formula & space group & system & method & result \\
\hline
Cd2HgZn2Te5 & Cm & Al substituting for Cd (site 1 of 2), 1 in 6 & r2SCAN meta-GGA & lattice parameter a 7.882 Å; length of lattice vector b 4.543 Å; c 18.41 Å; mean distance between the dopant and its 4 nearest neighbours 2.662 Å; volumetric strain based on volume per atom 0.201 % \\
2H-NbSe2 & P63/mmc & Bi substituting for Se, 1 in 36 & r²SCAN+D3(BJ) & lattice parameter a 3.448 Å; c 13.03 Å; mean distance between the dopant and its 3 nearest neighbours 3.094 Å; volumetric strain based on volume per atom 0.044 % \\